Simulation summary

## AgAlSnSe₄ (space group I4̄)
r2SCAN results
static dielectric constant: 9.6

## Al3AsSb2 (space group P63mc)
LDA results
remark: doubtful: it includes the strain energy of another functional's geometry
formation energy: -0.20 eV per atom

## GeBi₂STe₃ (space group R3m)
HSE06 results
calculated smallest direct gap: 0.454 eV

## YNi₂Ga (space group R3̄m)
r2SCAN results
lattice constant a: 4.107 Å
lattice constant c: 13.59 Å
density: 6.925 g/cm³
mean distance to the nearest neighbour: 2.489 Å

## SnWS₃Se (space group P3m1)
rVV10 results
remark: without LO-TO splitting
highest zone-center phonon frequency: 337 cm⁻¹

## Al2PSb (space group Pmc21), -1.2% uniaxial strain along [001]
r2SCAN results
calculated smallest direct gap: 1.175 eV

## Ta₂Ru (space group I4/mmm)
r2SCAN results
formation energy: -0.33 eV per atom

## TlAlPAs (space group Cm)
MVS results
calculated smallest direct gap: 1.435 eV

## Mg₂Cd₄TeSSe₄ (space group C2/m)
PBEsol0+SOC results
volume: 21.9 Å³ per atom

## Pb₄SnSTe₄ (space group R3̄m), (101̄0) in-plane biaxial strain of +2%
PBEsol results
remark: without LO-TO splitting
highest zone-center phonon frequency: 179 cm⁻¹

## VTiSiC3 (space group P3m1), +2.4% shear strain between [11-20] and [1-100]
MS2 results
density of states within about 0.2 eV of the Fermi level: 0.348 states/eV per atom

## V₂In (space group I4/mmm), (001) in-plane biaxial strain of -3%
r2SCAN+SOC results
volume: 15.3 Å³ per atom

## Zr₂WN (space group P6₃/mmc)
PBEsol results
volume: 15.6 Å³ per atom

## Cd₄HgSeTe₄ (space group I4̄), +2.4% strain along the [110] axis, no transverse cell relaxation
TM results
calculated smallest direct gap: 0.472 eV

## MoWTi2Si2Ge6 (space group C2)
HSE06 results
calculated band gap: 0.00 eV

## Ca2NiPdIn4 (space group Amm2)
LDA results
density of states within about 0.2 eV of the Fermi level: 0.428 states/eV per atom